DFT results

C2HgN2Se2 (space group C2/m) by r²SCAN+D4 → V/N 21 Å3/atom